PBE+D3(BJ) gives a sheet of In4TeSeS2 (Cm) (2 layers) (remark: doubtful) an EA of 4.33 eV.